Computed values

MoSi2N4 in P63/mmc by r2SCAN => enthalpy of formation -1.10 eV atom⁻¹